Computed values

SevenNet-l3i5 (machine-learned potential) run on NiO (nickel oxide) (R3̄m), under uniaxial strain of -2.25% in the [112̄0] direction, other dimensions fixed finished: Γ-point frequency of the computational cell's topmost phonon branch = 407.6 cm^-1, energy difference ΔE with respect to the unstrained lattice = 4.033 meV per atom, uniaxial stress (+ tensile, − compressive) = -6.223 GPa
PET-MAD-S 1.6 (machine-learned potential) run on RuZn2Pd (Cmmm) finished: Γ-point frequency of the computational cell's topmost phonon branch = 230.3 cm^-1
SevenNet-0 (machine-learned potential) run on CaYZn (Cm) finished: Γ-point frequency of the computational cell's topmost phonon branch = 154.6 cm^-1
PET-MAD-S 1.6 (machine-learned potential) run on PdCl4 (I41md) finished: Γ-point frequency of the computational cell's topmost phonon branch = 356.1 cm^-1
PET-OMat-S (machine-learned potential) run on ordered Mo₀.₅W₀.₅C (P1̄) finished: Γ-point frequency of the computational cell's topmost phonon branch = 621.8 cm^-1, enthalpy of mixing ΔH_mix from the Cmcm end members WC and MoC = -6.635 meV per atom
GGA-PBEsol run on intermetallic PdNiCuIn (P1̄) finished: Γ-point frequency of the computational cell's topmost phonon branch = 236.6 cm^-1
PET-OMat-S (machine-learned potential) run on ZnPdPtSi2 (C2) finished: Γ-point frequency of the computational cell's topmost phonon branch = 408.7 cm^-1, enthalpy of mixing ΔH_mix from the C2/m end members ZnPt₂Si₂ and ZnPd₂Si₂ = -8.581 meV per atom
HISS run on BaMgN₁₂ (barium magnesium nitride) (F222) finished: Γ-point frequency of the computational cell's topmost phonon branch = 2265 cm^-1
MACE-MPA-0 (machine-learned potential) run on CdHgSnSiBi₄ (I4̄) finished: Γ-point frequency of the computational cell's topmost phonon branch = 254.0 cm^-1, enthalpy of mixing ΔH_mix from the I4̄ end members Hg₂SnSiBi₄ and Cd₂SnSiBi₄ = 0.511 meV per atom
rVV10 run on PtGa2S4 (C2/m) finished: Γ-point frequency of the computational cell's topmost phonon branch = 348.3 cm^-1
PET-OMat-S (machine-learned potential) run on Nb2Rh2BiSb (P-4m2) finished: Γ-point frequency of the computational cell's topmost phonon branch = 209.2 cm^-1, enthalpy of mixing ΔH_mix from the F4̄3m end members NbRhSb and NbRhBi = -1.411 meV per atom
HSE06+D3(BJ) run on InSe (C2/m) finished: Γ-point frequency of the computational cell's topmost phonon branch = 238.7 cm^-1
GGA-PBEsol run on ordered Sn₂.₅Si₀.₅N₄ (Pm) finished: Γ-point frequency of the computational cell's topmost phonon branch = 890.6 cm^-1
HSE run on Ca₂HfZrO₆ (calcium hafnium zirconium oxide) (C2/m) finished: Γ-point frequency of the computational cell's topmost phonon branch = 735.0 cm^-1, enthalpy of mixing ΔH_mix from the Cmcm end members CaZrO₃ and CaHfO₃ = 0.171 meV per atom
SevenNet-l3i5 (machine-learned potential) run on BaSrCd₂F₈ (barium strontium cadmium fluoride) (Cm) finished: Γ-point frequency of the computational cell's topmost phonon branch = 426.8 cm^-1
GGA-PBEsol run on Mg₄SO₃ (Amm2) finished: Γ-point frequency of the computational cell's topmost phonon branch = 582.4 cm^-1, enthalpy of mixing ΔH_mix from the P42/mnm end members MgS and MgO = 109.8 meV per atom